Computed values

Compound	System	Method	Remark	Result
the reaction H2O* → OH* + H* on Ru(10-15) precovered with 1.2 dmpd per nm²	1.69 nm² cell, dmpd: 2,4-dimethylpentadienyl	rev-vdW-DF2	-	O-H separation at the saddle point for the dissociating bond 1.32 angstrom; rigid-slab imaginary frequency at the first-order saddle point, given as a positive number 1298 cm-1; net QTAIM charge on the adsorbate in the transition state -0.34 e; ZPE correction to the forward barrier -0.22 eV
reaction of adsorbed H2O with adsorbed Cl to give adsorbed HCl and adsorbed OH on Mo(110) pre-covered with 5.3 Cl atoms per nm²	1.12 nm² cell	rev-vdW-DF2	the saddle has no imaginary mode on a rigid slab; the layer rearranges into a higher form than its reference, and a lower one may exist	O-H separation at the saddle point for the dissociating bond 2.17 angstrom; H-Cl bond length in the transition state (forming bond) 1.32 angstrom; net QTAIM charge on the adsorbate in the transition state -0.60 e; ZPE correction to the forward barrier -0.11 eV
the reaction Me-amd* + CH3OH* → HMe-amd* + CH3O* on Co(0001)	HMe-amd: N,N'-dimethylacetamidine, Me-amd: N,N'-dimethylacetamidinate	rev-vdW-DF2	-	O-H separation at the saddle point for the dissociating bond 1.16 angstrom; N-H bond length in the transition state (forming bond) 1.32 angstrom; rigid-slab imaginary frequency at the first-order saddle point, given as a positive number 457 cm-1; net QTAIM charge on the adsorbate in the transition state -0.58 e; ZPE correction to the forward barrier -0.10 eV
dissociation of adsorbed MoO(OH)Br2 into MoO2Br2* and H* on Si-terminated Mo5Si3(110)	-	rev-vdW-DF2	the barrier may be too low, as DFT didn't follow the whole path	O-H separation at the saddle point for the dissociating bond 1.44 angstrom; rigid-slab imaginary frequency at the first-order saddle point, given as a positive number 1260 cm-1; net QTAIM charge on the adsorbate in the transition state -2.14 e; ZPE correction to the forward barrier -0.17 eV
elementary step CH3OH* → CH3O* + H* on the Al/Cu-terminated θ-CuAl2(101) surface	-	rev-vdW-DF2	-	O-H separation at the saddle point for the dissociating bond 1.38 angstrom; rigid-slab imaginary frequency at the first-order saddle point, given as a positive number 1126 cm-1; net QTAIM charge on the adsorbate in the transition state -0.63 e; ZPE correction to the forward barrier -0.20 eV